According to r²SCAN, In_Al in corundum (Al₂O₃) (spin-polarized, total moment 1 μB at charge state +1 and 0 μB at charge state 0) (remark: one charge would lose its carrier to a band; depends on the cell's size; such values missed their lab check) has an energy of the effective phonon mode at charge +1, 1D configuration coordinate for the +1/0 transition of 47 meV, a lattice relaxation energy in charge state 0, starting from the relaxed structure of charge state +1 of 0.47 eV, a Huang–Rhys factor in charge state 0, starting from the geometry of charge state +1 of 4.8, an energy of the effective phonon mode at charge 0, 1D configuration coordinate for the +1/0 transition of 63 meV and a 0 K emission peak width (FWHM) for capture of a CBM electron by the +1 charge state of 0.52 eV.